DFT results

When Au7Cu [Fmmm] is calculated with DFT-r2SCAN, the incompressibility is 154 GPa.